First-principles data

Task: estimate the r²SCAN+rVV10 shifted to the HSE06 gap result for Na₂LiAsSe₄ [I4̄, no. 82].
Answer: long-wavelength index of refraction 2.33, electronic contribution to the dielectric constant 5.44, index of refraction n for 589 nm light 2.57, double refraction at long wavelengths 0.097, double refraction for 589 nm light 0.140 and direct-transition absorption onset at α = 1 × 10⁴ cm⁻¹ 2.19 eV

Task: estimate the r²SCAN shifted to the HSE06 gap result for intermetallic Ba₃Ca₄Sn₄ [Immm, no. 71].
Answer: long-wavelength index of refraction 3.74, electronic contribution to the dielectric constant 14.0, index of refraction n for 589 nm light 4.64, double refraction at long wavelengths 0.453, double refraction for 589 nm light 1.631 and direct-transition absorption onset at α = 1 × 10⁴ cm⁻¹ 0.61 eV

Q: What does r²SCAN+U+rVV10 shifted to the HSE06 gap give for NaTl₃Mn₂Cl₈ (sodium thallium manganese chloride) [P3̄m1, no. 164]?
A: The long-wavelength index of refraction is 1.85, the electronic contribution to the dielectric constant is 3.41, the index of refraction n for 589 nm light is 1.89, the double refraction at long wavelengths is 0.095, the double refraction for 589 nm light is 0.105 and the Abbe value is 27.

Q: What does r²SCAN+rVV10 shifted to the HSE06 gap give for Cs₂LiNbS₄ (cesium lithium niobium sulfide) [P1̄, no. 2]?
A: The long-wavelength index of refraction is 2.10, the electronic contribution to the dielectric constant is 4.41, the index of refraction n for 589 nm light is 2.22, the double refraction at long wavelengths is 0.055, the double refraction for 589 nm light is 0.066 and the Abbe value is 11.

Task: estimate the r²SCAN shifted to the HSE06 gap result for Rb6U2Mo4O21 [P-1].
Answer: long-wavelength index of refraction 1.84, electronic contribution to the dielectric constant 3.39, index of refraction n for 589 nm light 1.88, double refraction at long wavelengths 0.033, double refraction for 589 nm light 0.028 and Abbe value 29

Task: estimate the r²SCAN+U shifted to the HSE06 gap result for RaCo(SO₄)₂ [P1̄, no. 2].
Answer: long-wavelength index of refraction 1.64, electronic contribution to the dielectric constant 2.70, index of refraction n for 589 nm light 1.66, double refraction at long wavelengths 0.028, double refraction for 589 nm light 0.029 and Abbe value 70

Q: What does r²SCAN+U+rVV10 shifted to the HSE06 gap give for CsInVBr6 [P312]?
A: The long-wavelength index of refraction is 1.82, the electronic contribution to the dielectric constant is 3.29, the index of refraction n for 589 nm light is 1.88, the double refraction at long wavelengths is 0.048, the double refraction for 589 nm light is 0.088 and the direct-transition absorption onset at α = 1 × 10⁴ cm⁻¹ is 2.81 eV.

Q: What does r²SCAN+U shifted to the HSE06 gap give for MgFe₄(PO₄)₄ [P1̄, no. 2]?
A: The long-wavelength index of refraction is 1.69, the electronic contribution to the dielectric constant is 2.87, the index of refraction n for 589 nm light is 1.74, the double refraction at long wavelengths is 0.076, the double refraction for 589 nm light is 0.094 and the direct-transition absorption onset at α = 1 × 10⁴ cm⁻¹ is 2.92 eV.

Task: estimate the r²SCAN+U shifted to the HSE06 gap result for CoTi₂O₂(PO₄)₂ [P2₁/c, no. 14].
Answer: long-wavelength index of refraction 1.93, electronic contribution to the dielectric constant 3.71, index of refraction n for 589 nm light 1.98, double refraction at long wavelengths 0.196, double refraction for 589 nm light 0.226 and Abbe value 24

Q: What does r²SCAN+rVV10 shifted to the HSE06 gap give for tellurium disulfide (TeS₂) [P3̄m1, no. 164]?
A: The long-wavelength index of refraction is 4.13, the electronic contribution to the dielectric constant is 17.0, the index of refraction n for 589 nm light is 5.14, the double refraction at long wavelengths is 0.598, the double refraction for 589 nm light is 1.276 and the direct-transition absorption onset at α = 1 × 10⁴ cm⁻¹ is 1.17 eV.

Task: estimate the r²SCAN shifted to the HSE06 gap result for Rb₂Pu₃RuO₁₂ (rubidium plutonium ruthenium oxide) [P2, no. 3].
Answer: long-wavelength index of refraction 2.35, electronic contribution to the dielectric constant 5.51, index of refraction n for 589 nm light 2.64, double refraction at long wavelengths 0.137, double refraction for 589 nm light 0.324 and direct-transition absorption onset at α = 1 × 10⁴ cm⁻¹ 1.91 eV

Task: estimate the r²SCAN+rVV10 shifted to the HSE06 gap result for RbSiSe₃ [P1̄, no. 2].
Answer: long-wavelength index of refraction 2.38, electronic contribution to the dielectric constant 5.66, index of refraction n for 589 nm light 2.65, double refraction at long wavelengths 0.541, double refraction for 589 nm light 0.931 and direct-transition absorption onset at α = 1 × 10⁴ cm⁻¹ 2.55 eV

Task: estimate the r²SCAN shifted to the HSE06 gap result for RaMnH₉ (radium manganese hydride) [P6₃/mmc, no. 194].
Answer: long-wavelength index of refraction 1.92, electronic contribution to the dielectric constant 3.69, index of refraction n for 589 nm light 1.97, double refraction at long wavelengths 0.047, double refraction for 589 nm light 0.052 and Abbe value 28

Q: What does r²SCAN shifted to the HSE06 gap give for Li₇H₅O [Cmcm, no. 63]?
A: The long-wavelength index of refraction is 1.82, the electronic contribution to the dielectric constant is 3.30, the index of refraction n for 589 nm light is 1.87, the double refraction at long wavelengths is 0.017, the double refraction for 589 nm light is 0.018 and the Abbe value is 22.

Q: What does r²SCAN+rVV10 shifted to the HSE06 gap give for AgPdCl₄ (silver palladium chloride) [P1̄, no. 2]?
A: The long-wavelength index of refraction is 2.72, the electronic contribution to the dielectric constant is 7.38, the index of refraction n for 589 nm light is 1.76, the double refraction at long wavelengths is 1.270, the double refraction for 589 nm light is 0.549 and the direct-transition absorption onset at α = 1 × 10⁴ cm⁻¹ is 1.36 eV.

Q: What does r²SCAN+rVV10 shifted to the HSE06 gap give for Ca₆AsP₂I₃ [C2/m, no. 12]?
A: The long-wavelength index of refraction is 2.37, the electronic contribution to the dielectric constant is 5.60, the index of refraction n for 589 nm light is 2.58, the double refraction at long wavelengths is 0.009, the double refraction for 589 nm light is 0.054 and the direct-transition absorption onset at α = 1 × 10⁴ cm⁻¹ is 2.63 eV.